Relaxed structures from a DFT study of Pd on Zn's site in ZnO (P63mc)

They can include metastable forms and reference structures, such as a clean host or a free molecule. Learned potentials proposed many of the starting structures, and made any amorphous part.

A periodic cell (O150PdZn149, charge +1, net moment 3 μB), relaxed in DD-r2SCAN (23.1% exact exchange):
300
Lattice="16.1289 0 0 -8.0644 13.968 0 0 0 15.5288" pbc="T T T"
Zn -0.048 1.909 0.013
Zn 3.272 1.909 0.013
Zn -4.823 10.18 0.013
Zn 8.047 10.18 0.013
Zn -3.163 13.054 0.013
Zn 6.387 13.054 0.013
O 0.001 1.858 1.97
O 3.224 1.858 1.97
O 6.447 1.86 1.964
O 9.677 1.862 1.962
O 12.907 1.86 1.964
O -1.613 4.654 1.964
O 1.612 4.652 1.967
O 4.838 4.654 1.964
O 8.064 4.656 1.962
O 11.29 4.656 1.962
O -0.001 7.449 1.964
O 3.226 7.449 1.964
O -3.228 7.451 1.964
O 6.452 7.451 1.964
O 9.677 7.454 1.964
O -4.842 10.246 1.97
O -1.617 10.245 1.967
O 1.612 10.244 1.964
O 4.842 10.245 1.967
O 8.067 10.246 1.97
O -6.452 13.037 2.012
O -3.231 13.038 1.97
O -0.002 13.038 1.964
O 3.227 13.038 1.964
O 6.455 13.038 1.97
Zn 4.844 0.935 2.602
Zn 8.066 0.933 2.584
Zn 11.288 0.933 2.584
Zn 14.509 0.935 2.602
Zn 1.612 0.974 2.625
Zn -0.003 3.734 2.593
Zn 3.228 3.734 2.593
Zn 6.453 3.726 2.584
Zn 9.677 3.725 2.581
Zn 12.9 3.726 2.584
Zn -1.613 6.519 2.584
Zn 1.612 6.52 2.583
Zn 4.838 6.519 2.584
Zn 8.064 6.516 2.584
Zn 11.289 6.516 2.584
Zn -3.22 9.305 2.593
Zn 0.001 9.311 2.583
Zn 3.224 9.311 2.583
Zn 6.444 9.305 2.593
Zn 9.677 9.305 2.602
Zn -4.802 12.084 2.625
Zn -1.604 12.103 2.593
Zn 1.612 12.105 2.584
Zn 4.828 12.103 2.593
Zn 8.027 12.084 2.625
O 1.612 0.928 4.574
O 4.834 0.929 4.565
O 8.062 0.931 4.552
O 11.291 0.931 4.552
O 14.519 0.929 4.565
O 0 3.72 4.559
O 3.224 3.72 4.559
O 6.45 3.724 4.552
O 9.677 3.725 4.551
O 12.903 3.724 4.552
O -1.614 6.518 4.552
O 1.612 6.517 4.552
O 4.839 6.518 4.552
O 8.064 6.52 4.552
O 11.289 6.52 4.552
O -3.23 9.315 4.559
O -0.002 9.313 4.552
O 3.226 9.313 4.552
O 6.455 9.315 4.559
O 9.677 9.316 4.565
O -4.842 12.107 4.574
O -1.618 12.107 4.559
O 1.612 12.106 4.552
O 4.842 12.107 4.559
O 8.067 12.107 4.574
Zn -0.005 1.866 5.194
Zn 3.229 1.866 5.194
Zn 6.454 1.865 5.175
Zn 9.677 1.863 5.17
Zn 12.899 1.865 5.175
Zn -1.615 4.657 5.173
Zn 1.612 4.658 5.175
Zn 4.84 4.657 5.173
Zn 8.064 4.656 5.17
Zn 11.289 4.656 5.17
Zn -3.226 7.448 5.173
Zn 0 7.45 5.17
Zn 3.225 7.45 5.17
Zn 6.451 7.448 5.173
Zn 9.677 7.446 5.175
Zn -4.838 10.238 5.194
Zn -1.611 10.242 5.175
Zn 1.612 10.243 5.17
Zn 4.836 10.242 5.175
Zn 8.063 10.238 5.194
Zn -6.452 13.037 5.207
Zn -3.222 13.039 5.194
Zn 0.001 13.038 5.173
Zn 3.223 13.038 5.173
Zn 6.446 13.039 5.194
O 6.451 1.862 7.144
O 9.677 1.863 7.139
O 12.902 1.862 7.144
O -1.614 4.655 7.142
O 1.612 4.656 7.144
O 4.838 4.655 7.142
O 8.064 4.656 7.139
O 11.289 4.656 7.139
O -3.227 7.45 7.142
O -0.001 7.45 7.139
O 3.225 7.45 7.139
O 6.452 7.45 7.142
O 9.677 7.45 7.144
O -1.614 10.243 7.144
O 1.612 10.244 7.139
O 4.838 10.243 7.144
O -0.001 13.037 7.142
O 3.226 13.037 7.142
O 0.002 1.861 7.16
O 3.223 1.861 7.16
O -4.839 10.246 7.16
O 8.064 10.246 7.16
O -6.452 13.037 7.172
O -3.229 13.036 7.16
O 6.453 13.036 7.16
Zn 1.612 0.934 7.784
Zn 4.843 0.934 7.766
Zn 8.066 0.932 7.758
Zn 11.287 0.932 7.758
Zn 14.51 0.934 7.766
Zn -0.001 3.731 7.762
Zn 3.226 3.731 7.762
Zn 6.453 3.726 7.758
Zn 9.677 3.725 7.756
Zn 12.901 3.726 7.758
Zn -1.613 6.519 7.756
Zn 1.612 6.521 7.757
Zn 4.837 6.519 7.756
Zn 8.063 6.516 7.758
Zn 11.29 6.516 7.758
Zn -3.222 9.308 7.762
Zn 0.001 9.311 7.757
Zn 3.223 9.311 7.757
Zn 6.446 9.308 7.762
Zn 9.677 9.306 7.766
Zn -4.837 12.104 7.784
Zn -1.608 12.103 7.762
Zn 1.612 12.105 7.756
Zn 4.832 12.103 7.762
Zn 8.062 12.104 7.784
O 4.842 0.933 9.738
O 8.065 0.931 9.73
O 11.289 0.931 9.73
O 14.511 0.933 9.738
O -0.001 3.729 9.734
O 3.225 3.729 9.734
O 6.451 3.726 9.73
O 9.677 3.725 9.727
O 12.902 3.726 9.73
O -1.612 6.519 9.727
O 1.612 6.52 9.728
O 4.837 6.519 9.727
O 8.063 6.518 9.73
O 11.29 6.518 9.73
O -3.223 9.31 9.734
O 0.001 9.311 9.728
O 3.224 9.311 9.728
O 6.447 9.31 9.734
O 9.677 9.308 9.738
O -1.61 12.104 9.734
O 1.612 12.104 9.727
O 4.834 12.104 9.734
O 1.612 0.931 9.762
O -4.84 12.106 9.762
O 8.064 12.106 9.762
Zn -0.011 1.872 10.342
Zn 3.236 1.872 10.342
Zn 6.458 1.867 10.347
Zn 9.677 1.864 10.344
Zn 12.895 1.867 10.347
Zn -1.617 4.66 10.343
Zn 1.612 4.662 10.345
Zn 4.842 4.66 10.343
Zn 8.065 4.655 10.344
Zn 11.288 4.655 10.344
Zn -3.225 7.445 10.343
Zn 0 7.45 10.342
Zn 3.225 7.45 10.342
Zn 6.45 7.445 10.343
Zn 9.677 7.441 10.347
Zn -4.836 10.229 10.342
Zn -1.608 10.24 10.345
Zn 1.612 10.243 10.342
Zn 4.833 10.24 10.345
Zn 8.06 10.229 10.342
Zn -3.213 13.041 10.342
Zn 0.004 13.038 10.343
Zn 3.22 13.038 10.343
Zn 6.437 13.041 10.342
Zn -6.452 13.037 10.361
O -0.01 1.869 12.322
O 3.235 1.869 12.322
O 6.455 1.865 12.32
O 9.677 1.864 12.316
O 12.899 1.865 12.32
O -1.617 4.658 12.316
O 1.612 4.657 12.318
O 4.842 4.658 12.316
O 8.065 4.655 12.316
O 11.288 4.655 12.316
O -3.227 7.446 12.316
O -0.001 7.45 12.315
O 3.225 7.45 12.315
O 6.451 7.446 12.316
O 9.677 7.445 12.32
O -4.838 10.232 12.322
O -1.613 10.243 12.318
O 1.612 10.243 12.315
O 4.837 10.243 12.318
O 8.062 10.232 12.322
O -3.216 13.042 12.322
O 0.003 13.039 12.316
O 3.222 13.039 12.316
O 6.44 13.042 12.322
O -6.452 13.037 12.369
Zn 4.849 0.938 12.931
Zn 8.068 0.932 12.932
Zn 11.285 0.932 12.932
Zn 14.504 0.938 12.931
Zn 1.612 0.963 12.875
Zn -0.005 3.74 12.928
Zn 3.229 3.74 12.928
Zn 6.454 3.728 12.932
Zn 9.677 3.725 12.931
Zn 12.899 3.728 12.932
Zn -1.611 6.52 12.929
Zn 1.612 6.523 12.931
Zn 4.836 6.52 12.929
Zn 8.062 6.514 12.932
Zn 11.291 6.514 12.932
Zn -3.216 9.301 12.928
Zn 0.003 9.31 12.931
Zn 3.221 9.31 12.931
Zn 6.44 9.301 12.928
Zn 9.677 9.3 12.931
Zn -4.812 12.09 12.875
Zn -1.599 12.102 12.929
Zn 1.612 12.103 12.929
Zn 4.823 12.102 12.929
Zn 8.036 12.09 12.875
O 4.834 0.929 14.91
O 8.063 0.929 14.905
O 11.29 0.929 14.905
O 14.519 0.929 14.91
O 1.612 1.008 14.888
O -0.001 3.737 14.904
O 3.225 3.737 14.904
O 6.449 3.725 14.905
O 9.677 3.725 14.904
O 12.905 3.725 14.905
O -1.61 6.521 14.902
O 1.612 6.521 14.903
O 4.834 6.521 14.902
O 8.062 6.52 14.905
O 11.291 6.52 14.905
O -3.216 9.306 14.904
O 0.002 9.311 14.903
O 3.223 9.311 14.903
O 6.441 9.306 14.904
O 9.677 9.316 14.91
O -4.773 12.067 14.888
O -1.603 12.1 14.904
O 1.612 12.102 14.902
O 4.827 12.1 14.904
O 7.997 12.067 14.888
Zn 6.462 1.869 15.524
Zn 9.677 1.864 15.521
Zn 12.891 1.869 15.524
Zn -1.62 4.667 15.524
Zn 1.612 4.669 15.526
Zn 4.845 4.667 15.524
Zn 8.065 4.655 15.521
Zn 11.288 4.655 15.521
Zn -3.221 7.438 15.524
Zn 6.445 7.438 15.524
Zn 9.677 7.436 15.524
Zn 0.002 7.451 15.522
Zn 3.223 7.451 15.522
Zn -1.602 10.237 15.526
Zn 1.612 10.241 15.522
Zn 4.827 10.237 15.526
Pd -6.452 13.037 15.487
Zn 0.012 13.037 15.524
Zn 3.212 13.037 15.524

A periodic cell (O150PdZn149, net moment 2 μB), relaxed in DD-r2SCAN (23.1% exact exchange):
300
Lattice="16.1289 0 0 -8.0644 13.968 0 0 0 15.5288" pbc="T T T"
O 3.272 1.89 1.948
O -0.194 2.056 1.92
O -6.381 12.77 1.919
O 6.445 1.856 1.967
O 9.66 1.863 1.965
O 12.857 1.875 1.962
O 8.051 4.649 1.966
O -1.655 4.715 1.962
O 1.613 4.685 1.966
O 4.829 4.655 1.967
O 11.274 4.657 1.965
O -3.233 7.446 1.961
O 6.443 7.435 1.965
O 9.67 7.436 1.965
O 0.005 7.463 1.968
O 3.234 7.464 1.966
O -4.809 10.178 1.962
O -1.6 10.242 1.968
O 8.052 10.196 1.962
O 1.625 10.251 1.966
O 4.849 10.255 1.967
O -3.202 13.024 1.966
O 0.016 13.038 1.966
O 3.241 13.041 1.967
O 6.485 13.057 1.972
Pd 1.485 0.857 2.447
Zn 4.837 0.914 2.589
Zn 8.055 0.93 2.586
Zn 11.265 0.933 2.588
Zn 14.467 0.96 2.586
Zn 3.209 3.734 2.59
Zn 6.439 3.718 2.582
Zn 9.667 3.724 2.582
Zn 12.896 3.737 2.579
Zn -0.029 3.84 2.612
Zn 1.622 6.544 2.587
Zn 4.833 6.512 2.586
Zn 8.058 6.51 2.582
Zn 11.287 6.517 2.581
Zn -1.617 6.555 2.594
Zn -3.196 9.291 2.594
Zn 0.016 9.322 2.586
Zn 3.237 9.324 2.584
Zn 6.44 9.29 2.588
Zn 9.684 9.3 2.579
Zn -4.754 12.023 2.612
Zn 8.064 12.049 2.586
Zn -1.587 12.102 2.587
Zn 1.629 12.11 2.584
Zn 4.86 12.118 2.58
O 1.595 0.921 4.583
O 4.834 0.925 4.558
O 8.06 0.931 4.558
O 11.285 0.934 4.559
O 14.51 0.938 4.554
O 3.218 3.725 4.558
O 6.444 3.721 4.555
O 9.672 3.724 4.554
O 12.901 3.73 4.554
O -0.004 3.75 4.575
O -1.611 6.53 4.564
O 1.617 6.527 4.559
O 4.836 6.515 4.558
O 8.061 6.515 4.554
O 11.29 6.519 4.555
O -3.215 9.309 4.564
O 0.008 9.318 4.557
O 3.232 9.318 4.555
O 6.451 9.307 4.559
O 9.68 9.309 4.554
O -4.819 12.09 4.575
O -1.604 12.106 4.558
O 1.621 12.109 4.555
O 4.849 12.112 4.552
O 8.067 12.098 4.554
Zn -0.01 1.882 5.167
Zn 3.216 1.858 5.156
Zn 6.445 1.86 5.174
Zn 9.671 1.864 5.175
Zn 12.896 1.869 5.174
Zn -1.626 4.669 5.184
Zn 1.617 4.667 5.185
Zn 4.834 4.653 5.174
Zn 8.058 4.653 5.17
Zn 11.284 4.656 5.169
Zn -3.23 7.448 5.18
Zn 6.449 7.444 5.175
Zn 9.674 7.445 5.169
Zn 0.004 7.457 5.177
Zn 3.23 7.457 5.174
Zn -4.835 10.226 5.184
Zn -1.605 10.244 5.177
Zn 1.62 10.248 5.174
Zn 8.066 10.234 5.174
Zn 4.845 10.25 5.172
Zn -6.441 13.019 5.167
Zn -3.215 13.035 5.185
Zn 0.008 13.038 5.174
Zn 3.234 13.039 5.172
Zn 6.463 13.044 5.17
O -0.003 1.867 7.142
O 3.221 1.86 7.134
O 6.447 1.861 7.145
O 9.674 1.862 7.145
O 12.901 1.864 7.144
O 4.835 4.654 7.145
O 8.06 4.654 7.141
O 11.286 4.656 7.14
O -3.228 7.449 7.149
O 6.45 7.448 7.145
O 9.675 7.447 7.14
O 0.002 7.453 7.147
O 3.228 7.454 7.145
O -1.609 10.244 7.147
O 1.617 10.246 7.145
O 4.841 10.247 7.142
O 8.065 10.242 7.144
O -6.449 13.033 7.142
O 0.004 13.037 7.145
O 3.23 13.038 7.142
O 6.457 13.04 7.143
O -1.617 4.66 7.153
O 1.614 4.66 7.154
O -4.838 10.239 7.153
O -3.223 13.036 7.154
Zn 1.609 0.929 7.754
Zn 4.831 0.934 7.762
Zn 8.061 0.932 7.761
Zn 11.288 0.932 7.759
Zn 14.516 0.935 7.76
Zn -0.002 3.727 7.763
Zn 3.224 3.718 7.762
Zn 6.448 3.724 7.76
Zn 9.674 3.725 7.759
Zn 12.897 3.726 7.76
Zn -1.611 6.524 7.763
Zn 1.615 6.524 7.763
Zn 4.837 6.516 7.761
Zn 8.063 6.516 7.759
Zn 11.287 6.517 7.76
Zn -3.221 9.311 7.763
Zn 0.005 9.316 7.763
Zn 3.23 9.316 7.762
Zn 6.451 9.31 7.759
Zn 9.676 9.307 7.76
Zn -4.838 12.104 7.763
Zn -1.607 12.106 7.763
Zn 1.618 12.108 7.762
Zn 4.843 12.109 7.758
Zn 8.067 12.105 7.76
O 1.609 0.93 9.729
O 4.831 0.934 9.734
O 8.061 0.931 9.732
O 11.288 0.932 9.73
O 14.516 0.934 9.733
O -0.002 3.723 9.735
O 3.224 3.718 9.734
O 6.449 3.724 9.73
O 9.674 3.725 9.73
O 12.898 3.726 9.73
O -1.612 6.522 9.732
O 1.614 6.522 9.732
O 4.837 6.516 9.732
O 8.063 6.516 9.73
O 11.288 6.518 9.73
O -3.222 9.312 9.732
O 0.004 9.315 9.733
O 3.228 9.314 9.732
O 6.45 9.31 9.73
O 9.676 9.308 9.73
O -4.841 12.106 9.735
O -1.609 12.106 9.732
O 1.616 12.107 9.732
O 4.84 12.107 9.729
O 8.067 12.105 9.733
Zn 6.448 1.862 10.347
Zn 9.674 1.863 10.346
Zn 12.9 1.864 10.345
Zn -1.617 4.658 10.341
Zn 1.613 4.659 10.341
Zn 4.836 4.654 10.347
Zn 8.061 4.655 10.348
Zn 11.286 4.656 10.349
Zn -3.228 7.449 10.346
Zn 6.45 7.448 10.346
Zn 9.675 7.447 10.349
Zn 0.001 7.452 10.349
Zn 3.227 7.452 10.349
Zn -4.839 10.239 10.341
Zn -1.61 10.244 10.349
Zn 1.616 10.245 10.35
Zn 4.841 10.246 10.348
Zn 8.064 10.24 10.344
Zn -3.223 13.037 10.34
Zn 0.003 13.038 10.349
Zn 3.229 13.038 10.349
Zn 6.452 13.038 10.343
Zn 0.002 1.861 10.355
Zn 3.217 1.858 10.36
Zn -6.452 13.039 10.354
O 0.002 1.862 12.331
O 3.211 1.854 12.337
O 6.446 1.861 12.318
O 9.673 1.863 12.317
O 12.898 1.866 12.315
O -1.621 4.661 12.31
O 1.615 4.663 12.31
O 4.835 4.653 12.318
O 8.059 4.653 12.319
O 11.285 4.656 12.318
O -3.229 7.448 12.316
O 6.449 7.446 12.317
O 9.674 7.446 12.318
O 0.001 7.453 12.318
O 3.228 7.453 12.319
O -4.839 10.235 12.31
O -1.61 10.243 12.318
O 1.616 10.246 12.32
O 4.841 10.246 12.319
O 8.065 10.237 12.315
O -6.451 13.039 12.331
O -3.219 13.036 12.31
O 0.003 13.037 12.319
O 3.229 13.038 12.319
O 6.451 13.037 12.314
Zn 4.837 0.926 12.932
Zn 8.061 0.932 12.935
Zn 11.286 0.933 12.933
Zn 14.507 0.931 12.927
Zn -0.003 3.738 12.916
Zn 3.22 3.726 12.932
Zn 6.447 3.723 12.937
Zn 9.673 3.725 12.936
Zn 12.9 3.728 12.934
Zn -1.613 6.522 12.932
Zn 1.614 6.523 12.936
Zn 4.837 6.516 12.935
Zn 8.062 6.516 12.936
Zn 11.289 6.518 12.935
Zn -3.223 9.31 12.932
Zn 0.003 9.314 12.937
Zn 3.229 9.315 12.937
Zn 6.451 9.308 12.933
Zn 9.678 9.309 12.934
Zn -4.829 12.097 12.915
Zn -1.609 12.105 12.936
Zn 1.616 12.108 12.937
Zn 4.841 12.107 12.939
Zn 8.059 12.099 12.927
Zn 1.602 0.925 12.971
O 4.833 0.922 14.903
O 8.057 0.931 14.905
O 11.281 0.933 14.903
O 14.497 0.931 14.896
O 3.215 3.725 14.903
O 6.442 3.72 14.908
O 9.671 3.725 14.906
O 12.901 3.73 14.905
O -0.005 3.76 14.881
O -1.611 6.53 14.9
O 1.616 6.528 14.906
O 4.835 6.513 14.905
O 8.061 6.514 14.906
O 11.289 6.518 14.905
O -3.215 9.308 14.9
O 0.007 9.317 14.907
O 3.232 9.317 14.907
O 6.448 9.303 14.903
O 9.68 9.308 14.905
O -4.811 12.084 14.88
O -1.603 12.104 14.906
O 1.62 12.109 14.907
O 4.846 12.11 14.911
O 8.055 12.09 14.896
O 1.584 0.915 14.969
Zn -0.045 1.908 15.498
Zn 3.228 1.864 15.51
Zn 6.444 1.857 15.526
Zn 9.669 1.863 15.523
Zn 12.889 1.868 15.523
Zn -1.62 4.671 15.525
Zn 1.608 4.667 15.523
Zn 4.83 4.653 15.526
Zn 8.057 4.652 15.524
Zn 11.285 4.656 15.524
Zn -3.227 7.449 15.521
Zn 6.448 7.443 15.523
Zn 9.674 7.445 15.524
Zn 0 7.455 15.523
Zn 3.229 7.455 15.523
Zn -4.83 10.23 15.525
Zn -1.609 10.242 15.523
Zn 1.619 10.247 15.523
Zn 4.845 10.247 15.524
Zn 8.062 10.229 15.522
Zn -6.436 12.975 15.498
Zn -3.22 13.028 15.523
Zn 0.006 13.038 15.523
Zn 3.231 13.041 15.524
Zn 6.461 13.043 15.524

A periodic cell (O150PdZn149, charge -1, net moment 1 μB), relaxed in DD-r2SCAN (23.1% exact exchange):
300
Lattice="16.1289 0 0 -8.0644 13.968 0 0 0 15.5288" pbc="T T T"
Zn -0.103 1.934 0.023
Zn 3.23 1.874 -0.001
Zn 9.665 1.862 0.001
Zn 12.872 1.864 0
Zn 8.057 4.646 0.001
Zn 11.273 4.646 0.002
Zn -1.648 4.678 0.009
Zn 4.849 4.669 0.002
Zn -3.225 7.409 0.009
Zn 6.453 7.447 0
Zn 9.663 7.423 0
Zn -4.829 10.119 0.023
Zn -3.215 13.036 -0.001
Zn 0.016 13.039 0.002
Zn 3.224 13.04 0
O -0.024 1.885 1.988
O 3.235 1.889 1.976
O 6.45 1.862 1.969
O 9.671 1.863 1.973
O 12.89 1.866 1.973
O -1.627 4.662 1.981
O 1.609 4.664 1.965
O 4.845 4.667 1.976
O 8.061 4.651 1.973
O 11.281 4.651 1.974
O -3.228 7.435 1.981
O -0.001 7.449 1.968
O 6.453 7.446 1.974
O 9.674 7.437 1.973
O 3.227 7.453 1.968
O -4.831 10.212 1.989
O -1.609 10.236 1.965
O 1.616 10.244 1.968
O 4.84 10.245 1.962
O 8.068 10.231 1.967
O -3.199 13.032 1.976
O 0.012 13.038 1.976
O 3.223 13.04 1.974
O 6.442 13.047 1.967
O -6.426 13.052 2.082
Zn 8.085 12.118 2.519
Zn 1.609 0.945 2.557
Zn 4.827 0.925 2.575
Zn 8.057 0.929 2.587
Zn 11.283 0.93 2.588
Zn 14.507 0.928 2.587
Zn -0.003 3.743 2.591
Zn 3.225 3.741 2.582
Zn 6.446 3.72 2.587
Zn 9.671 3.721 2.592
Zn 12.895 3.724 2.591
Zn -1.609 6.521 2.595
Zn 1.615 6.523 2.578
Zn 4.839 6.526 2.588
Zn 8.059 6.513 2.588
Zn 11.285 6.513 2.591
Zn -3.212 9.301 2.591
Zn 0.005 9.312 2.578
Zn 3.232 9.316 2.577
Zn 6.455 9.317 2.573
Zn 9.67 9.307 2.587
Zn -4.829 12.096 2.558
Zn -1.6 12.098 2.582
Zn 1.619 12.103 2.588
Zn 4.845 12.107 2.573
O 6.449 9.31 4.549
O 4.835 12.106 4.549
O 8.058 12.102 4.53
O 4.84 0.932 4.553
O 8.063 0.931 4.559
O 11.284 0.932 4.559
O 14.508 0.936 4.56
O 1.612 0.954 4.554
O -0.003 3.738 4.562
O 3.227 3.737 4.557
O 6.45 3.725 4.559
O 9.673 3.723 4.563
O 12.897 3.727 4.562
O -1.61 6.52 4.565
O 1.614 6.524 4.553
O 4.838 6.523 4.56
O 8.062 6.513 4.56
O 11.289 6.513 4.562
O -3.217 9.303 4.562
O 0.005 9.311 4.553
O 3.226 9.313 4.552
O 9.677 9.303 4.56
O -4.82 12.094 4.554
O -1.602 12.102 4.557
O 1.616 12.104 4.56
Zn 8.064 10.253 5.15
Zn -6.448 13.039 5.107
Zn 6.459 13.032 5.15
Zn -0.001 1.867 5.16
Zn 3.225 1.868 5.159
Zn 6.448 1.861 5.17
Zn 9.673 1.861 5.178
Zn 12.898 1.862 5.172
Zn -1.618 4.658 5.176
Zn 1.614 4.662 5.17
Zn 4.84 4.66 5.173
Zn 8.061 4.654 5.178
Zn 11.285 4.654 5.18
Zn -3.227 7.445 5.176
Zn 9.674 7.446 5.172
Zn 0.003 7.452 5.175
Zn 3.226 7.454 5.172
Zn 6.452 7.454 5.171
Zn -4.836 10.24 5.16
Zn -1.607 10.241 5.17
Zn 1.616 10.242 5.172
Zn 4.841 10.245 5.163
Zn -3.222 13.034 5.159
Zn 0.004 13.036 5.173
Zn 3.229 13.036 5.171
O -0.003 1.868 7.135
O 3.228 1.868 7.134
O 6.453 1.864 7.141
O 9.674 1.862 7.148
O 12.895 1.865 7.141
O -1.618 4.658 7.145
O 1.613 4.663 7.14
O 4.84 4.66 7.144
O 8.062 4.654 7.148
O 11.286 4.654 7.149
O -3.227 7.444 7.145
O 9.675 7.442 7.141
O 0.001 7.451 7.146
O 3.225 7.452 7.144
O 6.451 7.45 7.142
O -4.836 10.238 7.135
O -1.607 10.241 7.14
O 1.615 10.242 7.144
O 4.837 10.243 7.134
O 8.063 10.244 7.126
O -6.449 13.039 7.1
O -3.22 13.036 7.135
O 0.004 13.036 7.144
O 3.226 13.037 7.142
O 6.451 13.036 7.126
Zn 1.612 0.925 7.733
Zn 4.836 0.93 7.747
Zn 14.513 0.929 7.739
Zn 9.674 9.311 7.739
Zn -4.845 12.109 7.733
Zn 8.074 12.112 7.733
Zn 8.061 0.929 7.762
Zn 11.288 0.929 7.763
Zn 0 3.728 7.751
Zn 3.224 3.727 7.754
Zn 6.448 3.724 7.762
Zn 9.674 3.723 7.767
Zn 12.901 3.724 7.764
Zn -1.612 6.519 7.763
Zn 1.614 6.521 7.766
Zn 4.839 6.522 7.762
Zn 8.061 6.518 7.763
Zn 11.288 6.518 7.764
Zn -3.223 9.311 7.751
Zn 0.002 9.313 7.766
Zn 3.229 9.315 7.763
Zn 6.454 9.317 7.75
Zn -1.612 12.104 7.754
Zn 1.615 12.105 7.762
Zn 4.843 12.106 7.75
O 1.61 0.931 9.706
O 4.838 0.931 9.715
O 8.061 0.929 9.731
O 11.286 0.93 9.731
O 14.506 0.933 9.705
O -0.001 3.735 9.718
O 3.223 3.731 9.722
O 6.447 3.724 9.731
O 9.673 3.723 9.736
O 12.899 3.725 9.732
O -1.612 6.52 9.732
O 1.614 6.521 9.735
O 4.839 6.521 9.732
O 8.061 6.516 9.731
O 11.288 6.516 9.732
O -3.218 9.307 9.718
O 0.002 9.313 9.735
O 3.229 9.314 9.733
O 6.451 9.315 9.718
O 9.673 9.303 9.705
O -4.84 12.104 9.706
O -1.609 12.101 9.722
O 1.615 12.105 9.732
O 4.84 12.104 9.718
O 8.073 12.111 9.704
Zn -0.008 1.865 10.315
Zn 3.222 1.863 10.329
Zn 6.446 1.859 10.347
Zn 12.903 1.859 10.348
Zn -1.614 4.655 10.349
Zn -3.227 7.45 10.349
Zn 6.452 7.458 10.35
Zn 9.674 7.452 10.348
Zn -4.841 10.236 10.316
Zn 8.069 10.25 10.33
Zn -6.447 13.04 10.344
Zn -3.228 13.034 10.33
Zn 3.232 13.033 10.35
Zn 6.459 13.038 10.33
Zn 9.674 1.859 10.352
Zn 1.611 4.655 10.354
Zn 4.834 4.657 10.351
Zn 8.059 4.655 10.352
Zn 11.288 4.655 10.353
Zn 0 7.45 10.354
Zn 3.227 7.452 10.354
Zn -1.615 10.243 10.354
Zn 1.616 10.244 10.354
Zn 4.845 10.248 10.352
Zn -0.002 13.033 10.351
O -0.034 1.881 12.272
O 3.23 1.871 12.291
O 6.449 1.861 12.314
O 9.67 1.859 12.32
O 12.891 1.865 12.316
O -1.622 4.659 12.314
O 1.609 4.654 12.322
O 4.836 4.66 12.318
O 8.057 4.652 12.32
O 11.283 4.652 12.322
O -3.229 7.441 12.314
O 9.673 7.439 12.316
O 0.001 7.451 12.322
O 3.225 7.453 12.322
O 6.451 7.456 12.317
O -4.84 10.206 12.273
O -1.616 10.242 12.322
O 1.616 10.242 12.322
O 4.847 10.248 12.319
O 8.076 10.24 12.286
O -3.217 13.037 12.291
O 0.002 13.033 12.318
O 3.231 13.034 12.317
O 6.454 13.049 12.286
O -6.428 13.051 12.314
Zn 4.826 0.924 12.925
Zn 8.056 0.926 12.937
Zn 11.286 0.927 12.936
Zn 14.513 0.93 12.932
Zn 1.587 0.965 12.913
Zn -0.008 3.721 12.945
Zn 3.223 3.718 12.948
Zn 6.442 3.721 12.937
Zn 9.67 3.721 12.936
Zn 12.901 3.723 12.938
Zn -1.614 6.518 12.937
Zn 1.614 6.516 12.943
Zn 4.841 6.523 12.939
Zn 8.058 6.518 12.936
Zn 11.287 6.518 12.938
Zn -3.234 9.308 12.945
Zn -0.002 9.315 12.943
Zn 3.236 9.319 12.941
Zn 6.471 9.328 12.945
Zn 9.674 9.311 12.932
Zn -4.823 12.067 12.913
Zn -1.621 12.108 12.948
Zn 1.618 12.106 12.939
Zn 4.862 12.116 12.945
Zn 8.079 12.114 12.953
O 1.523 1.302 14.818
O -4.565 11.844 14.819
O 7.914 12.019 14.842
O 4.853 0.94 14.892
O 8.062 0.932 14.908
O 11.268 0.933 14.907
O 14.47 0.947 14.901
O 6.451 3.723 14.908
O 9.667 3.719 14.908
O 12.884 3.727 14.911
O -0.045 3.799 14.906
O 3.248 3.763 14.911
O -1.608 6.522 14.904
O 1.617 6.524 14.911
O 4.841 6.524 14.907
O 8.055 6.499 14.907
O 11.283 6.501 14.911
O -3.184 9.237 14.906
O 0.007 9.313 14.911
O 3.232 9.316 14.91
O 6.446 9.285 14.908
O 9.668 9.265 14.901
O -1.57 12.107 14.911
O 1.618 12.105 14.907
O 4.812 12.115 14.908
Pd -6.021 13.288 15.396
Zn 6.449 1.862 15.524
Zn 1.609 4.646 15.513
Zn 0.001 7.451 15.521
Zn 3.23 7.454 15.521
Zn -1.625 10.246 15.513
Zn 1.618 10.245 15.521
Zn 4.86 10.256 15.511
Zn 8.078 10.259 15.513
Zn 6.472 13.041 15.513
